{"formula": "Sc2HfTe4", "sg": "Cmmm", "xc": "SG4", "theoretical band-gap energy [eV]": 0.00}
{"formula": "BaCuYSe3", "sg": "P21/m", "case": "on the lattice of BaCuBiSe3", "xc": "HSEsol", "theoretical smallest valence-to-conduction band gap at the same k-point [eV]": 1.480}
{"formula": "Ag₂MgGeSe₂Te₂", "sg": "No. 5", "case": "in the unit cell of Ag₂CdGeSe₂Te₂", "xc": "r²SCAN", "avg. NN distance r_NN [Å]": 2.549, "⟨d_NN⟩ (Mg site, 4-fold coordination) [Å]": 2.746}
{"formula": "Rb₄HClBr₂", "sg": "No. 10", "case": "uniaxial strain ε = -3% along [001]", "xc": "HSE06", "lattice constant a [Å]": 8.284, "b lattice parameter [Å]": 4.777, "lattice constant c [Å]": 7.989, "calculated density [g/cm³]": 2.996, "avg. NN distance r_NN [Å]": 3.264, "shortest Cl–neighbor distance in the first coordination shell [Å]": 3.276}
{"formula": "Zr4GeSi", "sg": "I422", "xc": "LDA", "formation enthalpy [eV atom⁻¹]": -0.83}
{"formula": "In₄Sb₃Se", "sg": "No. 25", "xc": "SevenNet-l3i5 (machine-learned potential)", "formation enthalpy [eV atom⁻¹]": -0.07}
{"formula": "MoP", "sg": "No. 187", "xc": "r²SCAN", "intrinsic resistivity at 300 K [micro-ohm cm]": 11.1}
{"formula": "Ba₂MgSeO₆", "sg": "No. 225", "case": "in the unit cell of Ba₂MgTeO₆", "xc": "r2SCAN+rVV10", "theoretical band-gap energy [eV]": 1.08}
{"formula": "Sc2FeRuIn2", "sg": "Amm2", "xc": "optB86b-vdW", "formation enthalpy [eV atom⁻¹]": -0.29}
{"formula": "Ba₂Sr₂Ti₂Te₃Se₅", "sg": "No. 1", "xc": "GW (G₀W₀@r2SCAN)", "theoretical band-gap energy [eV]": 3.00}
{"formula": "Lu₄Ti₂MgZnN₂", "sg": "No. 139", "xc": "HISS", "V/N [Å^3/atom]": 18.3}
{"formula": "BaBi2S6", "sg": "P-31m", "xc": "GGA-PBEsol", "Voigt–Reuss–Hill shear modulus [GPa]": 7.05, "E_Hill [GPa]": 19.80, "single-crystal elastic constant C11 [GPa]": 59.87, "single-crystal elastic constant C12 [GPa]": 45.60, "single-crystal elastic constant C13 [GPa]": 24.40, "single-crystal elastic constant C33 [GPa]": 32.77}
{"formula": "Na₂AlGaS₃Te", "sg": "No. 1", "xc": "r²SCAN", "total (electronic + ionic) dielectric constant": 8.1}
{"formula": "Cu₂CdTiS₄", "sg": "No. 121", "xc": "N12", "Voigt–Reuss–Hill shear modulus [GPa]": 21.15, "E_Hill [GPa]": 58.10, "single-crystal elastic constant C11 [GPa]": 96.78, "single-crystal elastic constant C12 [GPa]": 68.58, "single-crystal elastic constant C13 [GPa]": 66.49}
{"formula": "Zr3Mo2", "sg": "R-3m", "xc": "SevenNet-0 (machine-learned potential)", "single-crystal elastic constant C11 [GPa]": 132.0, "single-crystal elastic constant C12 [GPa]": 131.8, "single-crystal elastic constant C13 [GPa]": 129.8, "single-crystal elastic constant C33 [GPa]": 158.8, "single-crystal elastic constant C44 [GPa]": 13.03}
{"formula": "CoAl₄As₄Se", "sg": "No. 160", "xc": "TASK", "net spin moment [Bohr magnetons per atom]": 0.30}